When the F-43m ZnSe (110)/Amm2 KNbO3 (010) heterojunction is calculated with r²SCAN+rVV10 with HSE06 band edges, the VBO (ZnSe relative to KNbO3) is 3.17 eV and the CBO (ZnSe relative to KNbO3) is 2.22 eV.
We ran r²SCAN+rVV10 with HSE06 band edges on R-3m BaTiF6(11-20) on C2/c SrSiO3(10-1) and found that its VBO (BaTiF6 relative to SrSiO3) is -2.66 eV and its CBO (BaTiF6 relative to SrSiO3) is -2.48 eV.
When Fm-3m RbF(100) on I-42d AgGaS2(110) is calculated with r²SCAN+rVV10 with HSE06 band edges, the VBO (RbF relative to AgGaS2) is -1.94 eV and the CBO (RbF relative to AgGaS2) is 3.53 eV.
We ran r²SCAN+rVV10 with HSE06 band edges on the P-3m1 MgI2 (0001)/P63/mmc K3P (10-10) heterojunction, lattice match 2 and found that its VBO (MgI2 relative to K3P) is -3.59 eV and its CBO (MgI2 relative to K3P) is -0.324 eV.
We ran r²SCAN+rVV10 with HSE06 band edges on the R-3m Ba3P2O8 (0001)/P-4m2 AlInP2 (100) [zincblende (110)] heterojunction and found that its VBO (Ba3P2O8 relative to AlInP2) is -0.384 eV and its CBO (Ba3P2O8 relative to AlInP2) is 4.49 eV.
We ran r²SCAN+rVV10 with HSE06 band edges on Fm-3m NaBr(100) on R-3m Cs2O(10-14), fit 2 and found that its VBO (NaBr relative to Cs2O) is -1.73 eV and its CBO (NaBr relative to Cs2O) is 1.34 eV.
When the Cm AlGa3N4 (010) [wurtzite (11-20)]/Fd-3m MgAl2O4 (111) heterojunction is calculated with r²SCAN+rVV10 with HSE06 band edges, the VBO (AlGa3N4 relative to MgAl2O4) is 0.744 eV and the CBO (AlGa3N4 relative to MgAl2O4) is -2.79 eV.
We ran r²SCAN+rVV10 with HSE06 band edges on the Fm-3m Rb2Se (110)/P-43m Cu3NbSe4 (110) heterojunction and found that its VBO (Rb2Se relative to Cu3NbSe4) is 0.0481 eV and its CBO (Rb2Se relative to Cu3NbSe4) is 0.530 eV.
We ran r²SCAN+rVV10 with HSE06 band edges on Pnma LaInO3(110) on P63mc GaN(11-20) and found that its VBO (LaInO3 relative to GaN) is -1.47 eV and its CBO (LaInO3 relative to GaN) is -0.318 eV.
When Aea2 Si2CN4(100) on I-42d CuInTe2(110) is calculated with r²SCAN+rVV10 with HSE06 band edges, the VBO (Si2CN4 relative to CuInTe2) is -2.19 eV and the CBO (Si2CN4 relative to CuInTe2) is 2.74 eV.
When the P-3m1 MgO2H2 (0001)/Fm-3m Li2O (111) heterojunction is calculated with r²SCAN+rVV10 with HSE06 band edges, the VBO (MgO2H2 relative to Li2O) is -1.34 eV and the CBO (MgO2H2 relative to Li2O) is -1.46 eV.
We ran r²SCAN+rVV10 with HSE06 band edges on the Fm-3m LiF (100)/R-3 La4Ti3O12 (10-14) heterojunction and found that its VBO (LiF relative to La4Ti3O12) is -3.28 eV and its CBO (LiF relative to La4Ti3O12) is 4.07 eV.
When Fm-3m SrF2(110) on I4/mmm XeF2(110), fit 3 is calculated with r²SCAN+rVV10 with HSE06 band edges, the VBO (SrF2 relative to XeF2) is -0.619 eV and the CBO (SrF2 relative to XeF2) is 4.57 eV.
We ran r²SCAN+rVV10 with HSE06 band edges on the Fm-3m BaSe (100)/Fm-3m MgO (100) heterojunction and found that its VBO (BaSe relative to MgO) is 1.60 eV and its CBO (BaSe relative to MgO) is -2.43 eV.
When the P42/nmc HfO2 (100)/P63/mmc InSe (0001) heterojunction, lattice match 2 is calculated with r²SCAN+rVV10 with HSE06 band edges, the VBO (HfO2 relative to InSe) is -1.15 eV and the CBO (HfO2 relative to InSe) is 4.03 eV.
When the Fm-3m LiCl (100)/Fm-3m Li2Te (110) heterojunction is calculated with r²SCAN+rVV10 with HSE06 band edges, the VBO (LiCl relative to Li2Te) is -2.83 eV and the CBO (LiCl relative to Li2Te) is 2.14 eV.
We ran r²SCAN+rVV10 with HSE06 band edges on Fd-3m Si(100) on Pnma Ca2GeO4(010), fit 2 and found that its VBO (Si relative to Ca2GeO4) is 3.56 eV and its CBO (Si relative to Ca2GeO4) is -0.781 eV.
When the Pnma CaTiO3 (010)/P42/nmc ZrO2 (100) heterojunction is calculated with r²SCAN+rVV10 with HSE06 band edges, the VBO (CaTiO3 relative to ZrO2) is 0.475 eV and the CBO (CaTiO3 relative to ZrO2) is -1.29 eV.
When the P63mc CdS (11-20)/F-43m BeS (110) heterojunction is calculated with r²SCAN+rVV10 with HSE06 band edges, the VBO (CdS relative to BeS) is 0.0737 eV and the CBO (CdS relative to BeS) is -1.81 eV.
We ran r²SCAN+rVV10 with HSE06 band edges on the Fd-3m Ge (110)/R-3m RbHoSe2 (0001) heterojunction (remark: 4f levels left out) and found that its VBO (Ge relative to RbHoSe2) is 0.0386 eV and its CBO (Ge relative to RbHoSe2) is -1.85 eV.
When the Fm-3m NaCl (110)/R-3m Sr3V2O8 (0001) heterojunction, lattice match 2 is calculated with r²SCAN+rVV10 with HSE06 band edges, the VBO (NaCl relative to Sr3V2O8) is -0.208 eV and the CBO (NaCl relative to Sr3V2O8) is 1.24 eV.
When the Fm-3m CdF2 (110)/Pnma MoO3 (100) heterojunction is calculated with r²SCAN+rVV10 with HSE06 band edges, the VBO (CdF2 relative to MoO3) is 1.16 eV and the CBO (CdF2 relative to MoO3) is 3.18 eV.
We ran r²SCAN+rVV10 with HSE06 band edges on the P42/mnm ZnF2 (110)/Fd-3m Ge (110) heterojunction, lattice match 2 and found that its VBO (ZnF2 relative to Ge) is -4.63 eV and its CBO (ZnF2 relative to Ge) is 0.856 eV.
We ran r²SCAN+rVV10 with HSE06 band edges on the P42/nmc ZrO2 (001)/C2/c SrSiO3 (11-1) heterojunction and found that its VBO (ZrO2 relative to SrSiO3) is 0.130 eV and its CBO (ZrO2 relative to SrSiO3) is -0.635 eV.